Relaxed structures from a DFT study of Ti on Ge's site at the Lomer edge dislocation in Ge (Fd-3m)

They can include metastable forms and reference structures, such as a clean host or a free molecule. Learned potentials proposed many of the starting structures, and made any amorphous part.

The defect in the dipole's cell (Ge559Ti, charge +2, net moment 1.2 μB), relaxed in r2SCAN:
560
Lattice="19.962 -20.1924 -2.0262 19.9653 20.1924 1.9898 0 0 16.0607" pbc="T T T"
Ge 30.613 -4.842 -0.131
Ge 20.06 -18.037 -0.019
Ge 22.16 -16.593 -0.024
Ge 18.184 -16.541 -0.017
Ge 20.504 -12.27 -0.023
Ge 24.507 -12.274 -0.025
Ge 16.602 -12.211 -0.019
Ge 12.664 -12.087 -0.014
Ge 26.571 -10.85 -0.026
Ge 10.647 -10.767 -0.01
Ge 14.673 -10.767 -0.017
Ge 18.573 -10.793 -0.021
Ge 22.509 -10.818 -0.025
Ge 8.643 -6.779 -0.006
Ge 12.641 -6.778 -0.013
Ge 16.521 -6.61 -0.019
Ge 20.399 -6.486 -0.025
Ge 24.437 -6.443 -0.029
Ge 28.562 -6.329 -0.019
Ge 32.662 -6.332 -0.019
Ge 10.642 -5.482 -0.009
Ge 6.776 -5.271 -0.006
Ge 14.511 -5.27 -0.013
Ge 18.361 -5.053 -0.021
Ge 22.342 -5.027 -0.026
Ge 26.408 -4.947 -0.04
Ge 34.814 -4.949 -0.044
Ge 9.396 -1.318 -0.01
Ge 11.887 -1.319 -0.007
Ge 5.644 -0.825 -0.003
Ge 15.64 -0.824 -0.016
Ge 1.618 -0.745 0.001
Ge 19.672 -0.744 -0.019
Ge 23.713 -0.683 -0.024
Ge 37.511 -0.684 -0.034
Ge 27.759 -0.53 -0.047
Ge 33.471 -0.529 -0.049
Ge 30.614 -3.252 1.901
Ge 32.989 -1.954 1.949
Ge 19.682 -19.444 1.986
Ge 22.345 -15.16 1.985
Ge 18.373 -15.128 1.99
Ge 20.407 -13.696 1.986
Ge 24.431 -13.739 1.983
Ge 16.526 -13.582 1.988
Ge 10.643 -9.431 1.997
Ge 14.669 -9.427 1.99
Ge 18.572 -9.397 1.986
Ge 22.511 -9.364 1.981
Ge 26.571 -9.351 1.985
Ge 30.61 -9.337 1.979
Ge 8.626 -8.11 2.001
Ge 12.662 -8.108 1.995
Ge 16.6 -7.981 1.99
Ge 20.5 -7.915 1.984
Ge 24.509 -7.913 1.98
Ge 28.575 -7.839 1.981
Ge 10.642 -4.181 1.998
Ge 6.869 -3.91 2.003
Ge 14.415 -3.91 1.994
Ge 18.165 -3.636 1.985
Ge 22.155 -3.592 1.98
Ge 26.275 -3.488 1.97
Ge 34.95 -3.492 1.968
Ge 8.869 -2.606 1.997
Ge 12.414 -2.607 2.001
Ge 5.192 -2.221 2.003
Ge 16.094 -2.219 1.993
Ge 20.051 -2.151 1.99
Ge 24.077 -2.104 1.982
Ge 37.145 -2.106 1.968
Ge 28.238 -1.953 1.953
Ge 8.279 1.968 2.001
Ge 13.007 1.968 1.997
Ge 4.115 2.109 2.005
Ge 17.174 2.108 1.994
Ge 21.196 2.154 1.99
Ge 25.141 2.232 1.994
Ge 36.086 2.235 1.982
Ge 28.844 2.6 1.967
Ge 32.385 2.6 1.971
Ge 10.642 3.241 1.999
Ge 6.308 3.494 2
Ge 14.979 3.492 1.998
Ge 19.095 3.596 1.997
Ge 23.077 3.647 1.998
Ge 26.841 3.904 1.984
Ge 34.387 3.905 1.973
Ge 30.614 4.178 1.977
Ge 8.623 7.826 2
Ge 12.67 7.825 1.998
Ge 16.748 7.915 1.997
Ge 20.753 7.918 1.994
Ge 24.654 7.978 1.988
Ge 28.592 8.104 1.983
Ge 10.646 9.335 1.997
Ge 14.684 9.339 1.998
Ge 18.746 9.37 1.996
Ge 22.683 9.396 1.991
Ge 26.585 9.422 1.988
Ge 24.731 13.58 1.989
Ge 16.822 13.745 1.993
Ge 20.856 13.701 1.994
Ge 22.893 15.135 1.99
Ge 18.916 15.162 1.991
Ge 20.054 -18.039 3.995
Ge 18.173 -16.55 3.992
Ge 22.156 -16.595 3.989
Ge 20.505 -12.268 3.992
Ge 24.507 -12.274 3.992
Ge 16.601 -12.211 3.996
Ge 12.664 -12.087 4.001
Ge 10.647 -10.767 4.006
Ge 14.672 -10.767 3.998
Ge 18.573 -10.792 3.994
Ge 22.511 -10.816 3.99
Ge 26.571 -10.849 3.993
Ge 8.643 -6.779 4.009
Ge 12.641 -6.778 4.002
Ge 16.523 -6.61 3.996
Ge 20.402 -6.486 3.99
Ge 24.437 -6.445 3.987
Ge 28.563 -6.303 3.977
Ge 32.66 -6.305 3.976
Ge 10.642 -5.483 4.006
Ge 6.774 -5.271 4.009
Ge 14.512 -5.27 4.003
Ge 18.363 -5.053 3.995
Ge 22.345 -5.026 3.99
Ge 26.407 -4.947 3.983
Ge 34.815 -4.95 3.979
Ge 30.612 -4.76 3.957
Ge 9.396 -1.318 4.005
Ge 11.888 -1.319 4.008
Ge 5.641 -0.825 4.012
Ge 15.643 -0.824 3.999
Ge 1.609 -0.747 4.014
Ge 19.68 -0.746 3.995
Ge 23.728 -0.69 3.989
Ge 37.495 -0.691 3.979
Ge 27.837 -0.556 3.977
Ge 33.39 -0.556 3.973
Ge 7.866 0.552 4.008
Ge 13.418 0.552 4.004
Ge 3.762 0.691 4.01
Ge 17.525 0.691 4.002
Ge 21.574 0.747 3.998
Ge 25.611 0.827 3.993
Ge 35.617 0.828 3.978
Ge 29.367 1.317 3.981
Ge 31.861 1.317 3.983
Ge 10.645 4.775 4.007
Ge 6.442 4.956 4.008
Ge 14.849 4.954 4.005
Ge 18.91 5.029 4.003
Ge 22.885 5.059 4.002
Ge 26.743 5.266 3.989
Ge 34.481 5.268 3.981
Ge 30.613 5.477 3.986
Ge 8.595 6.309 4.007
Ge 12.694 6.307 4.005
Ge 16.822 6.449 4.006
Ge 20.85 6.492 4.004
Ge 24.733 6.607 3.997
Ge 28.615 6.773 3.991
Ge 32.613 6.775 3.983
Ge 14.688 10.837 4.01
Ge 18.746 10.824 4.002
Ge 22.683 10.791 3.999
Ge 26.583 10.763 3.995
Ge 24.655 12.209 3.996
Ge 16.748 12.276 4
Ge 20.756 12.273 4
Ge 12.684 12.351 4.006
Ge 19.102 16.597 3.999
Ge 23.086 16.552 3.999
Ge 21.205 18.04 3.995
Ge 19.682 -19.445 6.001
Ge 22.343 -15.162 5.998
Ge 18.371 -15.13 5.997
Ge 20.406 -13.697 5.997
Ge 24.428 -13.743 5.996
Ge 16.526 -13.583 6.003
Ge 10.643 -9.43 6.013
Ge 14.67 -9.426 6.005
Ge 18.573 -9.397 6.001
Ge 22.512 -9.364 5.997
Ge 26.578 -9.337 5.996
Ge 30.61 -9.33 5.994
Ge 8.626 -8.11 6.017
Ge 12.662 -8.108 6.01
Ge 16.6 -7.981 6.005
Ge 20.501 -7.914 5.999
Ge 24.51 -7.911 5.997
Ge 28.59 -7.813 5.995
Ge 10.641 -4.182 6.013
Ge 6.868 -3.91 6.018
Ge 14.416 -3.91 6.009
Ge 18.167 -3.637 6
Ge 22.159 -3.593 5.997
Ge 26.278 -3.49 5.995
Ge 34.946 -3.493 5.992
Ge 30.614 -3.239 5.994
Ge 8.869 -2.606 6.012
Ge 12.415 -2.607 6.016
Ge 5.19 -2.221 6.019
Ge 16.095 -2.219 6.008
Ge 20.054 -2.151 6.005
Ge 24.081 -2.104 6.001
Ge 37.142 -2.106 5.987
Ge 28.247 -1.96 5.996
Ge 32.978 -1.961 5.991
Ge 8.278 1.968 6.016
Ge 13.008 1.967 6.011
Ge 4.112 2.108 6.019
Ge 17.176 2.107 6.008
Ge 21.201 2.151 6.004
Ge 25.158 2.219 6
Ge 36.067 2.221 5.987
Ge 28.841 2.601 5.992
Ge 32.387 2.601 5.995
Ge 10.642 3.239 6.013
Ge 6.307 3.493 6.014
Ge 14.98 3.491 6.013
Ge 19.098 3.594 6.011
Ge 23.086 3.638 6.009
Ge 26.841 3.907 6
Ge 34.386 3.908 5.989
Ge 30.614 4.177 5.994
Ge 8.624 7.827 6.015
Ge 12.669 7.826 6.014
Ge 16.749 7.914 6.015
Ge 20.751 7.92 6.008
Ge 24.655 7.978 6.004
Ge 28.592 8.104 5.998
Ge 10.646 9.338 6.013
Ge 14.684 9.34 6.016
Ge 18.744 9.372 6.01
Ge 22.683 9.396 6.006
Ge 26.586 9.423 6.003
Ge 24.729 13.58 6.004
Ge 16.823 13.743 6.009
Ge 20.853 13.702 6.008
Ge 22.891 15.135 6.005
Ge 18.912 15.163 6.006
Ge 20.058 -18.037 8.009
Ge 22.158 -16.594 8.004
Ge 18.182 -16.542 8.002
Ge 20.503 -12.27 8.006
Ge 24.506 -12.275 8.001
Ge 16.601 -12.211 8.011
Ge 12.664 -12.088 8.016
Ge 26.57 -10.85 7.999
Ge 10.646 -10.767 8.021
Ge 14.672 -10.768 8.013
Ge 18.573 -10.793 8.008
Ge 22.509 -10.818 8.004
Ge 8.643 -6.779 8.024
Ge 12.641 -6.778 8.017
Ge 16.523 -6.61 8.011
Ge 20.402 -6.486 8.006
Ge 24.437 -6.446 8.005
Ge 28.563 -6.303 8.012
Ge 32.66 -6.305 8.011
Ge 10.642 -5.483 8.021
Ge 6.774 -5.271 8.024
Ge 14.512 -5.27 8.018
Ge 18.363 -5.054 8.01
Ge 22.345 -5.026 8.008
Ge 26.407 -4.947 8.009
Ge 34.814 -4.949 8.005
Ge 30.611 -4.76 8.031
Ge 9.396 -1.318 8.02
Ge 11.887 -1.319 8.023
Ge 5.64 -0.825 8.027
Ge 15.643 -0.825 8.014
Ge 1.609 -0.747 8.03
Ge 19.68 -0.746 8.01
Ge 23.728 -0.69 8.008
Ge 37.495 -0.691 7.998
Ge 27.837 -0.556 8.014
Ge 33.39 -0.556 8.01
Ge 7.866 0.552 8.023
Ge 13.418 0.552 8.019
Ge 3.762 0.691 8.025
Ge 17.525 0.69 8.017
Ge 21.574 0.747 8.014
Ge 25.611 0.827 8.01
Ge 35.617 0.828 7.995
Ge 29.367 1.317 8.003
Ge 31.861 1.317 8.006
Ge 10.645 4.774 8.021
Ge 6.441 4.955 8.022
Ge 14.849 4.953 8.019
Ge 18.911 5.027 8.017
Ge 22.884 5.06 8.01
Ge 26.743 5.265 8.007
Ge 34.481 5.267 7.999
Ge 30.613 5.477 8.002
Ge 8.595 6.308 8.021
Ge 12.694 6.307 8.02
Ge 16.824 6.445 8.019
Ge 20.849 6.492 8.014
Ge 24.733 6.607 8.012
Ge 28.614 6.773 8.006
Ge 32.612 6.774 7.998
Ge 18.745 10.824 8.018
Ge 22.682 10.792 8.014
Ge 26.583 10.763 8.01
Ge 14.679 10.852 8.019
Ge 24.654 12.209 8.011
Ge 16.746 12.278 8.018
Ge 20.754 12.274 8.015
Ge 12.667 12.378 8.02
Ge 19.098 16.596 8.016
Ge 23.083 16.552 8.015
Ge 21.201 18.039 8.01
Ge 19.691 -19.442 10.016
Ge 22.345 -15.16 10.013
Ge 18.372 -15.13 10.015
Ge 20.405 -13.697 10.013
Ge 24.43 -13.74 10.01
Ge 16.526 -13.583 10.018
Ge 10.643 -9.431 10.027
Ge 14.669 -9.427 10.02
Ge 18.572 -9.398 10.016
Ge 22.51 -9.365 10.012
Ge 26.569 -9.352 10.005
Ge 30.609 -9.337 10.01
Ge 8.626 -8.11 10.032
Ge 12.662 -8.109 10.025
Ge 16.599 -7.981 10.02
Ge 20.499 -7.915 10.014
Ge 24.508 -7.914 10.014
Ge 28.573 -7.84 10.008
Ge 10.641 -4.182 10.029
Ge 6.869 -3.91 10.033
Ge 14.415 -3.91 10.024
Ge 18.165 -3.637 10.015
Ge 22.155 -3.592 10.014
Ge 26.275 -3.489 10.019
Ge 34.949 -3.491 10.017
Ge 8.869 -2.606 10.027
Ge 12.414 -2.607 10.031
Ge 5.191 -2.221 10.034
Ge 16.093 -2.219 10.024
Ge 20.051 -2.151 10.021
Ge 24.077 -2.104 10.019
Ge 37.145 -2.106 10.006
Ge 28.237 -1.953 10.039
Ge 32.988 -1.954 10.034
Ge 8.279 1.968 10.03
Ge 13.007 1.967 10.026
Ge 4.114 2.109 10.033
Ge 17.174 2.107 10.022
Ge 21.196 2.152 10.019
Ge 25.14 2.233 10.006
Ge 36.084 2.234 9.994
Ge 28.843 2.599 10.016
Ge 32.384 2.6 10.019
Ge 10.642 3.239 10.028
Ge 6.308 3.494 10.029
Ge 14.979 3.491 10.027
Ge 19.096 3.594 10.026
Ge 23.076 3.647 10.017
Ge 26.841 3.904 10.016
Ge 34.386 3.905 10.005
Ge 30.614 4.178 10.011
Ge 8.623 7.827 10.028
Ge 12.669 7.826 10.026
Ge 16.748 7.914 10.023
Ge 20.752 7.918 10.023
Ge 24.654 7.978 10.018
Ge 28.592 8.103 10.013
Ge 10.646 9.338 10.028
Ge 14.683 9.34 10.022
Ge 18.745 9.37 10.025
Ge 22.682 9.396 10.021
Ge 26.585 9.422 10.017
Ge 24.729 13.58 10.019
Ge 16.822 13.743 10.027
Ge 20.853 13.702 10.024
Ge 22.89 15.135 10.021
Ge 18.912 15.163 10.024
Ge 30.615 -3.252 10.087
Ge 20.06 -18.035 12.026
Ge 22.16 -16.593 12.02
Ge 18.181 -16.543 12.022
Ge 20.504 -12.271 12.022
Ge 24.507 -12.274 12.018
Ge 16.602 -12.211 12.026
Ge 12.664 -12.087 12.031
Ge 26.57 -10.851 12.017
Ge 10.646 -10.767 12.036
Ge 14.673 -10.767 12.028
Ge 18.573 -10.793 12.024
Ge 22.509 -10.818 12.02
Ge 8.643 -6.779 12.039
Ge 12.64 -6.778 12.032
Ge 16.521 -6.61 12.026
Ge 20.399 -6.487 12.02
Ge 24.437 -6.444 12.021
Ge 28.561 -6.33 12.007
Ge 32.661 -6.33 12.007
Ge 10.642 -5.483 12.037
Ge 6.775 -5.271 12.04
Ge 14.51 -5.27 12.033
Ge 18.36 -5.054 12.025
Ge 22.341 -5.028 12.023
Ge 26.407 -4.947 12.032
Ge 34.813 -4.95 12.028
Ge 9.396 -1.318 12.035
Ge 11.887 -1.319 12.038
Ge 5.644 -0.825 12.042
Ge 15.639 -0.824 12.029
Ge 1.617 -0.745 12.044
Ge 19.671 -0.744 12.024
Ge 23.713 -0.684 12.022
Ge 37.509 -0.684 12.011
Ge 27.756 -0.529 12.037
Ge 33.468 -0.53 12.034
Ge 7.868 0.553 12.038
Ge 13.416 0.552 12.034
Ge 3.767 0.693 12.04
Ge 17.521 0.691 12.032
Ge 21.565 0.748 12.029
Ge 25.579 0.853 12.011
Ge 35.648 0.853 11.997
Ge 29.358 1.295 12.019
Ge 31.869 1.295 12.021
Ge 10.644 4.775 12.035
Ge 6.441 4.956 12.037
Ge 14.848 4.954 12.034
Ge 18.909 5.029 12.031
Ge 22.885 5.058 12.027
Ge 26.742 5.265 12.022
Ge 34.482 5.266 12.013
Ge 30.613 5.479 12.017
Ge 8.595 6.309 12.036
Ge 12.694 6.307 12.034
Ge 16.821 6.449 12.032
Ge 20.85 6.491 12.031
Ge 24.732 6.607 12.027
Ge 28.613 6.773 12.021
Ge 32.614 6.774 12.013
Ge 14.687 10.838 12.029
Ge 18.746 10.823 12.033
Ge 22.682 10.791 12.029
Ge 26.583 10.763 12.025
Ge 24.655 12.208 12.026
Ge 16.747 12.275 12.035
Ge 20.755 12.273 12.03
Ge 12.682 12.351 12.033
Ge 19.102 16.597 12.034
Ge 23.086 16.552 12.03
Ge 21.204 18.04 12.026
Ge 30.61 -4.842 12.119
Ge 19.692 -19.442 14.032
Ge 22.346 -15.16 14.029
Ge 18.372 -15.13 14.032
Ge 20.406 -13.697 14.03
Ge 24.431 -13.74 14.027
Ge 16.527 -13.583 14.033
Ge 10.643 -9.431 14.043
Ge 14.669 -9.427 14.035
Ge 18.572 -9.397 14.031
Ge 22.51 -9.365 14.027
Ge 26.572 -9.35 14.026
Ge 30.61 -9.337 14.025
Ge 8.626 -8.11 14.047
Ge 12.662 -8.109 14.041
Ge 16.6 -7.981 14.035
Ge 20.499 -7.915 14.03
Ge 24.508 -7.915 14.027
Ge 28.576 -7.837 14.025
Ge 10.641 -4.182 14.044
Ge 6.871 -3.91 14.048
Ge 14.412 -3.91 14.039
Ge 18.157 -3.637 14.03
Ge 22.133 -3.592 14.027
Ge 26.23 -3.458 14.025
Ge 34.994 -3.46 14.023
Ti 30.614 -3.077 14.025
Ge 8.871 -2.606 14.042
Ge 12.413 -2.607 14.047
Ge 5.197 -2.22 14.049
Ge 16.089 -2.218 14.039
Ge 20.038 -2.15 14.036
Ge 24.044 -2.107 14.031
Ge 37.179 -2.108 14.018
Ge 28.172 -1.93 14.026
Ge 33.053 -1.93 14.023
Ge 8.28 1.969 14.046
Ge 13.007 1.968 14.041
Ge 4.116 2.11 14.049
Ge 17.173 2.108 14.038
Ge 21.195 2.154 14.034
Ge 25.142 2.231 14.03
Ge 36.084 2.233 14.018
Ge 28.845 2.599 14.022
Ge 32.382 2.598 14.025
Ge 10.642 3.241 14.043
Ge 6.309 3.494 14.045
Ge 14.979 3.492 14.043
Ge 19.094 3.596 14.041
Ge 23.079 3.645 14.038
Ge 26.842 3.903 14.03
Ge 34.385 3.904 14.019
Ge 30.614 4.178 14.024
Ge 8.623 7.826 14.043
Ge 12.669 7.825 14.042
Ge 16.748 7.914 14.04
Ge 20.752 7.917 14.038
Ge 24.654 7.978 14.034
Ge 28.592 8.104 14.028
Ge 10.646 9.334 14.044
Ge 14.683 9.339 14.04
Ge 18.745 9.37 14.04
Ge 22.682 9.396 14.036
Ge 26.585 9.423 14.033
Ge 24.731 13.58 14.034
Ge 16.822 13.745 14.043
Ge 20.855 13.702 14.039
Ge 22.893 15.135 14.036
Ge 18.916 15.162 14.04
Ge 13.416 0.553 16.05
Ge 17.521 0.692 16.048
Ge 21.565 0.749 16.045
Ge 35.649 0.854 16.038
Ge 29.359 1.296 16.026
Ge 31.871 1.295 16.029
Ge 14.849 4.954 16.05
Ge 18.909 5.029 16.047
Ge 22.885 5.058 16.045
Ge 26.742 5.265 16.035
Ge 34.482 5.266 16.027
Ge 30.613 5.479 16.031
Ge 16.822 6.449 16.05
Ge 20.85 6.491 16.048
Ge 24.732 6.607 16.042
Ge 28.613 6.773 16.036
Ge 32.614 6.775 16.029
Ge 14.686 10.84 16.05
Ge 18.747 10.822 16.048
Ge 22.683 10.792 16.044
Ge 26.583 10.763 16.04
Ge 24.655 12.209 16.041
Ge 16.748 12.274 16.048
Ge 20.755 12.274 16.046
Ge 19.124 16.597 16.047
Ge 23.094 16.552 16.045
Ge 21.218 18.041 16.041
Ge 7.868 0.553 16.054
Ge 3.767 0.693 16.056
Ge 25.58 0.852 16.052
Ge 10.645 4.776 16.051
Ge 6.442 4.956 16.053
Ge 8.595 6.309 16.052
Ge 12.694 6.307 16.05
Ge 12.681 12.355 16.05
